Simulation summary

r²SCAN gives NiAs-type ScTe (ε = +3% along [11-20], all other strain components zero) a near-Fermi-level density of states (DOS, window half-width ≈ 0.2 eV) of 0.813 states/eV per atom.
PBEsol predicts that Ta7Ir (I4/mmm) (remark: without LO-TO splitting) has a highest optical phonon frequency at Γ of 193 1/cm.
PET-OMat-S (machine-learned potential) gives Co4Zn (#87) a Hill shear modulus of 67.37 GPa, an aggregate Young's modulus Y (VRH) of 178.8 GPa, an elastic modulus C11 of 246.3 GPa, an elastic modulus C12 of 124.1 GPa, an elastic modulus C13 of 146.8 GPa and an elastic modulus C33 of 218.1 GPa.
r²SCAN gives Ti3VC2Si2 (#156) a near-Fermi-level density of states (DOS, window half-width ≈ 0.2 eV) of 0.536 states/eV per atom.